Zn(CH3)2 + N2H4 → Zn(NH2NH)(CH3) + CH4 (gas-phase protonolysis) by ωB97M-V//ωB97X-D3(BJ) -> enthalpy of reaction at 298 K -32.0 kJ mol⁻¹, ΔG_r at 1 bar and 100 °C -29.8 kJ mol⁻¹, ΔG_r at 1 bar and 200 °C -29.0 kJ mol⁻¹, ΔG_r at 1 bar and 300 °C -28.1 kJ mol⁻¹, ΔG_r at 1 bar and 400 °C -27.2 kJ mol⁻¹
the gas-phase reaction In(vinyl)Cl2 → InHCl2 + C2H2 by CCSD(T)//PBE0-D3(BJ) (remark: not checked against measurements) -> reaction enthalpy at 298 K 160.2 kJ mol⁻¹
gas-phase reaction P(NEt2)3 + NH3 → P(NH2)(NEt2)2 + HNEt2 by CCSD(T)//PBE0-D3(BJ) (remark: not checked against measurements) -> reaction enthalpy at 298 K 9.7 kJ mol⁻¹
formation of MoO(SiH3O)(SiH3)I2 from MoO2I2 and Si2H6 via gas-phase addition by CCSD(T)//ωB97X-D3(BJ) (remark: not checked against measurements) -> enthalpy of reaction at 298 K -65.9 kJ mol⁻¹
gas-phase reaction CH3N(CH3)CHCH2 → CH3NCHCH2 + CH3 by RPBE//PBE0-D3(BJ) -> reaction enthalpy at 298 K 239.1 kJ mol⁻¹
gas-phase reaction ZnMe2 + HF → ZnMeF + CH4 by PBE0-D3(BJ) (remark: not checked against measurements) -> reaction enthalpy at 298 K -98.6 kJ mol⁻¹, ΔS_rxn at 298 K and 1 bar -13 J/(mol K)
gas-phase reaction MoOF4 + cyclo[OSiH2OSiH2] → MoO(OSiH2OSiH2F)F3, second reactant: a molecular model of a siloxane ring of two Si; surface modeled: silica by ωB97M-V//ωB97X-D3(BJ) (remark: not checked against measurements; the new group bends back onto the metal, which a surface may not allow) -> enthalpy of reaction at 298 K -183.6 kJ mol⁻¹, ΔG_r at 1 bar and 100 °C -129.3 kJ mol⁻¹, ΔG_r at 1 bar and 200 °C -113.9 kJ mol⁻¹, ΔG_r at 1 bar and 300 °C -98.7 kJ mol⁻¹, ΔG_r at 1 bar and 400 °C -83.5 kJ mol⁻¹
the gas-phase reaction Co(acac)2 + H2 → CoH(acac) + Hacac, acac: acetylacetonato by r²SCAN-D4//PBE0-D3(BJ) (remark: not checked against measurements) -> reaction enthalpy at 298 K 182.5 kJ mol⁻¹
gas-phase reaction Ir(C5Me5)(CO)2 + H2 → IrH(CO)2 + C5Me5H by r²SCAN-D4//PBE0-D3(BJ) (remark: not checked against measurements) -> reaction enthalpy at 298 K 211.5 kJ mol⁻¹
gas-phase reaction MoOF → MoF + O by PBE0-D3(BJ) (remark: not checked against measurements) -> reaction enthalpy at 298 K 605.8 kJ mol⁻¹, ΔS_rxn (298 K, 1 bar) 120 J/(mol K)
gas-phase reaction Al(CH3)3 + Si(OH)3(Si(OH)3) → Al(Si(OH)3)(CH3)2 + Si(OH)3(CH3), second reactant: a molecular model of an oxygen vacancy, which is an Si-Si bond; surface modeled: silica by PBE0-D3(BJ)//ωB97X-D3(BJ) (remark: not checked against measurements; the pair has a much lower bound form, so the molecule may stay on the site instead) -> enthalpy of reaction at 298 K -8.6 kJ mol⁻¹
gas-phase reaction ZnCl2 + HF → ZnFCl + HCl by ωB97M-V//PBE0-D3(BJ) (remark: not checked against measurements) -> reaction enthalpy at 298 K 59.0 kJ mol⁻¹, reaction Gibbs free energy at 298 K and 1 bar 56 kJ mol⁻¹, reaction Gibbs free energy at 500 K and 1 bar 54 kJ mol⁻¹, reaction Gibbs free energy at 700 K and 1 bar 52 kJ mol⁻¹
the gas-phase reaction HfCpCl3 + Si(OCH3)(OSiH3)3 → Hf(OSi(OSiH3)3)CpCl2 + CH3Cl, second reactant: a molecular model of a methoxy group; surface modeled: silica by ωB97M-V//ωB97X-D3(BJ) (remark: not checked against measurements) -> enthalpy of reaction at 298 K -33.7 kJ mol⁻¹, ΔG_r at 1 bar and 100 °C -15.2 kJ mol⁻¹, ΔG_r at 1 bar and 200 °C -10.0 kJ mol⁻¹, ΔG_r at 1 bar and 300 °C -4.8 kJ mol⁻¹, ΔG_r at 1 bar and 400 °C 0.5 kJ mol⁻¹
the gas-phase reaction cod → cyclo[CCH2CH2CHCHCH2CH2CH] + H, cod: 1,5-cyclooctadiene by rev-vdW-DF2//PBE0-D3(BJ) (remark: not checked against measurements) -> reaction enthalpy at 298 K 425.8 kJ mol⁻¹
gas-phase oxidative-addition pathway from Pt(CH3)2 + SiH4 to PtH(SiH3)(CH3)2 by PBE0-D3(BJ)//ωB97X-D3(BJ) (remark: the same calculation in ωB97M-V missed its lab check on transition metals' reaction enthalpies; a species has a lower, rearranged form; the bond is only partly broken in the product) -> enthalpy of reaction at 298 K -94.1 kJ mol⁻¹
formation of W(BCl2O)Cl5 from WOCl4 and BCl3 via gas-phase addition by CCSD(T)//ωB97X-D3(BJ) (remark: not checked against measurements) -> enthalpy of reaction at 298 K -3.9 kJ mol⁻¹
gas-phase reaction CH3CH2NHCH3 → CH3NHCH2 + CH3 by r²SCAN-D4//PBE0-D3(BJ) -> reaction enthalpy at 298 K 308.1 kJ mol⁻¹
gas-phase reaction InEtCl2 → InHCl2 + C2H4 by ωB97M-V//PBE0-D3(BJ) (remark: not checked against measurements) -> reaction enthalpy at 298 K 111.6 kJ mol⁻¹, reaction Gibbs free energy at 298 K and 1 bar 69 kJ mol⁻¹, reaction Gibbs free energy at 500 K and 1 bar 38 kJ mol⁻¹, reaction Gibbs free energy at 700 K and 1 bar 7 kJ mol⁻¹
gas-phase reaction MoH2Cp2 + Si(OH)4 → MoH2(OSi(OH)3)Cp + CpH, second reactant: a molecular model of a silanol, in a model with no Si-H; surface modeled: silica by PW6B95-D3(BJ)//ωB97X-D3(BJ) (remark: not checked against measurements) -> enthalpy of reaction at 298 K 145.0 kJ mol⁻¹
the gas-phase reaction Hf(CH3O)3Cp + cyclo[OSiH2OSiH2] → Hf(OSiH2OSiH2OCH3)(CH3O)2Cp, second reactant: a molecular model of a siloxane ring of two Si; surface modeled: silica by PBE0-D3(BJ)//ωB97X-D3(BJ) (remark: not checked against measurements) -> enthalpy of reaction at 298 K -163.9 kJ mol⁻¹
gas-phase ligand exchange between Pt(CH3)2(CO)2 and SiH2Cl2 to form Pt(CH3)Cl(CO)2 and SiH2ClCH3 by PW6B95-D3(BJ)//ωB97X-D3(BJ) (remark: not checked against measurements) -> enthalpy of reaction at 298 K -15.4 kJ mol⁻¹
gas-phase reaction CH2CCHC(CH2)OH → CH2CCHCCH + H2O by rev-vdW-DF2//PBE0-D3(BJ) (remark: not checked against measurements) -> reaction enthalpy at 298 K 142.1 kJ mol⁻¹
gas-phase reaction TeI2 + H2O → TeI(OH) + HI by PBE0-D3(BJ) (remark: not checked against measurements) -> reaction enthalpy at 298 K 102.4 kJ mol⁻¹, ΔS_rxn at 298 K and 1 bar 6 J/(mol K)
gas-phase reaction Sc(NMe2)3 + NH3 → Sc(NH2)(NMe2)2 + HNMe2 by PBE0-D3(BJ) (remark: not checked against measurements) -> reaction enthalpy at 298 K -0.6 kJ mol⁻¹, ΔS_rxn at 298 K and 1 bar 30 J/(mol K)
gas-phase reaction InH2(iPr) → InH + C3H8 by PBE0-D3(BJ) (remark: not checked against measurements) -> reaction enthalpy at 298 K -34.3 kJ mol⁻¹, ΔS_rxn at 298 K and 1 bar 119 J/(mol K)
gas-phase reaction SiH3OC(CF3)(CHC(CF3)(O)) → SiHOC(CF3)(CHC(CF3)(O)) + H2 by PBE0-D3(BJ) (remark: not checked against measurements; a ground state's spin is unsure) -> reaction enthalpy at 298 K 114.3 kJ mol⁻¹, ΔS_rxn (298 K, 1 bar) 109 J/(mol K)
gas-phase reaction Zn(N(CH3)2)(C2H5) → Zn(C2H5) + N(CH3)2 by rev-vdW-DF2//PBE0-D3(BJ) (remark: not checked against measurements) -> reaction enthalpy at 298 K 264.5 kJ mol⁻¹
gas-phase reaction CH3CH(CH3)OH → CH3CHOH + CH3 by RPBE//PBE0-D3(BJ) (remark: not checked against measurements) -> reaction enthalpy at 298 K 312.4 kJ mol⁻¹
the gas-phase protolysis SiF4 + HCl → SiClF3 + HF by ωB97M-V//ωB97X-D3(BJ) -> enthalpy of reaction at 298 K 55.0 kJ mol⁻¹, ΔG_r at 1 bar and 100 °C 51.1 kJ mol⁻¹, ΔG_r at 1 bar and 200 °C 50.0 kJ mol⁻¹, ΔG_r at 1 bar and 300 °C 48.8 kJ mol⁻¹, ΔG_r at 1 bar and 400 °C 47.5 kJ mol⁻¹
gas-phase reaction Al(N(CH3)2)3 → Al(N(CH3)2)2 + N(CH3)2 by ωB97M(2)//PBE0-D3(BJ) (remark: not checked against measurements) -> reaction enthalpy at 298 K 390.3 kJ mol⁻¹
the gas-phase ligand exchange Si(CH3)3(N(CH3)2) + Si2H6 → SiH(CH3)2(N(CH3)2) + CH3SiH2SiH3 by CCSD(T)//ωB97X-D3(BJ) (remark: not checked against measurements) -> enthalpy of reaction at 298 K 8.7 kJ mol⁻¹
gas-phase reaction BiH2(vinyl) → BiH3 + C2H2 by CCSD(T)//PBE0-D3(BJ) (remark: not checked against measurements) -> reaction enthalpy at 298 K 140.6 kJ mol⁻¹